Calculated properties

We ran r2SCAN on Ca$_{2}$Au$_{3}$Ga$_{4}$Sn (#115) and found that its average Bader volume of Ca is 14.7 Å3, its average Bader volume of Au is 27.8 Å3, its average Bader volume of Ga is 17.9 Å3 and its average Bader volume of Sn is 24.3 Å3.
When HfTiCAs (P-3m1) is calculated with r2SCAN, the average Bader volume of Hf is 12.4 Å3, the average Bader volume of Ti is 9.2 Å3, the average Bader volume of C is 14.6 Å3 and the average Bader volume of As is 22.2 Å3.
When Ti2Pd2Sn (R-3m) is calculated with r2SCAN, the average Bader volume of Ti is 11.8 Å3, the average Bader volume of Pd is 19.6 Å3 and the average Bader volume of Sn is 20.3 Å3.
We ran r2SCAN on ReIr$_{2}$ (#63) and found that its average Bader volume of Re is 13.1 Å3 and its average Bader volume of Ir is 14.8 Å3.
We ran r2SCAN on WMoNi6 (Pmm2) and found that its average Bader volume of W is 13.5 Å3, its average Bader volume of Mo is 12.8 Å3 and its average Bader volume of Ni is 11.0 Å3.
When Y3Cu2In4 (C2/m) is calculated with r2SCAN, the average Bader volume of Y is 17.3 Å3, the average Bader volume of Cu is 21.2 Å3 and the average Bader volume of In is 28.1 Å3.
When CaIn$_{7}$ (#225) is calculated with r2SCAN, the average Bader volume of Ca is 14.7 Å3 and the average Bader volume of In is 27.8 Å3.
We ran r2SCAN on ZrNb$_{2}$Sb (#63) and found that its average Bader volume of Zr is 17.0 Å3, its average Bader volume of Nb is 18.1 Å3 and its average Bader volume of Sb is 28.1 Å3.
We ran r²SCAN+rVV10 on 4H-SnSe$_{2}$ (#186) and found that its average Bader volume of Sn is 16.7 Å3 and its average Bader volume of Se is 31.1 Å3.
When Co$_{3}$NiAl$_{4}$ (#123) is calculated with r2SCAN, the average Bader volume of Co is 18.0 Å3, the average Bader volume of Ni is 17.3 Å3 and the average Bader volume of Al is 5.2 Å3.
When YSeF (#166) is calculated with r2SCAN, the average Bader volume of Y is 14.0 Å3, the average Bader volume of Se is 35.8 Å3 and the average Bader volume of F is 13.7 Å3.
When Ba$_{2}$Pt$_{6}$GaSi (#166) is calculated with r2SCAN, the average Bader volume of Ba is 25.4 Å3, the average Bader volume of Pt is 23.2 Å3, the average Bader volume of Ga is 13.8 Å3 and the average Bader volume of Si is 9.4 Å3.
When Ba$_{4}$NiGa$_{3}$ (#25) is calculated with r2SCAN, the average Bader volume of Ba is 33.4 Å3, the average Bader volume of Ni is 28.9 Å3 and the average Bader volume of Ga is 33.7 Å3.
When Nb12PtSn3 (Pmmm) is calculated with r2SCAN, the average Bader volume of Nb is 16.9 Å3, the average Bader volume of Pt is 23.4 Å3 and the average Bader volume of Sn is 22.2 Å3.
We ran r²SCAN+U on Cu$_{5}$FeO$_{8}$ (#216) and found that its average Bader volume of Cu is 8.4 Å3, its average Bader volume of Fe is 9.5 Å3 and its average Bader volume of O is 11.2 Å3.
We ran r2SCAN on Ag$_{4}$Au$_{3}$Zn (#12) and found that its average Bader volume of Ag is 16.4 Å3, its average Bader volume of Au is 19.0 Å3 and its average Bader volume of Zn is 13.2 Å3.
We ran r2SCAN on K2Zr(BO3)2 (R-3m) and found that its average Bader volume of K is 17.6 Å3, its average Bader volume of Zr is 10.0 Å3, its average Bader volume of B is 1.6 Å3 and its average Bader volume of O is 15.5 Å3.
We ran r²SCAN+U on CeHg2In3Cl6 (C2/m) and found that its average Bader volume of Ce is 20.3 Å3, its average Bader volume of Hg is 37.5 Å3, its average Bader volume of In is 25.8 Å3 and its average Bader volume of Cl is 34.6 Å3.
We ran r2SCAN on ordered SrCu$_{2}$As$_{0.5}$P$_{1.5}$ (#115) and found that its average Bader volume of Sr is 17.1 Å3, its average Bader volume of Cu is 13.5 Å3, its average Bader volume of As is 20.3 Å3 and its average Bader volume of P is 21.3 Å3.
When SrAu6Zn6 (Immm) is calculated with r2SCAN, the average Bader volume of Sr is 16.4 Å3, the average Bader volume of Au is 21.8 Å3 and the average Bader volume of Zn is 12.6 Å3.
We ran r2SCAN on Sc$_{8}$NiZn$_{2}$ (#12) and found that its average Bader volume of Sc is 15.2 Å3, its average Bader volume of Ni is 37.0 Å3 and its average Bader volume of Zn is 34.9 Å3.
When Ag$_{3}$SbO$_{4}$ (#91) is calculated with r2SCAN, the average Bader volume of Ag is 18.2 Å3, the average Bader volume of Sb is 9.2 Å3 and the average Bader volume of O is 12.0 Å3.
We ran r2SCAN on LiGaSiO$_{4}$ (#33) and found that its average Bader volume of Li is 3.3 Å3, its average Bader volume of Ga is 8.6 Å3, its average Bader volume of Si is 2.8 Å3 and its average Bader volume of O is 17.1 Å3.
We ran r2SCAN on Mg$_{3}$ZrNi$_{8}$ (#160) and found that its average Bader volume of Mg is 5.6 Å3, its average Bader volume of Zr is 14.1 Å3 and its average Bader volume of Ni is 15.6 Å3.
We ran r2SCAN on BiO2 (R3m) and found that its average Bader volume of Bi is 15.3 Å3 and its average Bader volume of O is 13.4 Å3.
When Ho$_{3}$Co$_{2}$Ge$_{4}$ (#12) is calculated with r2SCAN, the average Bader volume of Ho is 16.3 Å3, the average Bader volume of Co is 14.5 Å3 and the average Bader volume of Ge is 22.0 Å3.
When Ba$_{2}$In$_{2}$Ga (#12) is calculated with r2SCAN, the average Bader volume of Ba is 32.6 Å3, the average Bader volume of In is 41.2 Å3 and the average Bader volume of Ga is 32.0 Å3.
When BaCaTiF7 (P21/c) is calculated with r²SCAN+U, the average Bader volume of Ba is 24.1 Å3, the average Bader volume of Ca is 11.5 Å3, the average Bader volume of Ti is 8.1 Å3 and the average Bader volume of F is 14.5 Å3.
When Ag2HgSF2 (Cmcm) is calculated with r2SCAN, the average Bader volume of Ag is 21.5 Å3, the average Bader volume of Hg is 20.8 Å3, the average Bader volume of S is 21.9 Å3 and the average Bader volume of F is 14.2 Å3.
We ran r2SCAN on Mo$_{3}$SnN (#221) and found that its average Bader volume of Mo is 14.9 Å3, its average Bader volume of Sn is 19.3 Å3 and its average Bader volume of N is 8.3 Å3.
We ran r2SCAN on Y$_{3}$Ir$_{4}$P$_{4}$ (#71) and found that its average Bader volume of Y is 14.0 Å3, its average Bader volume of Ir is 20.4 Å3 and its average Bader volume of P is 16.4 Å3.
When LaMn2Si2B (P4/mmm) is calculated with r2SCAN, the average Bader volume of La is 20.4 Å3, the average Bader volume of Mn is 11.4 Å3, the average Bader volume of Si is 19.8 Å3 and the average Bader volume of B is 11.2 Å3.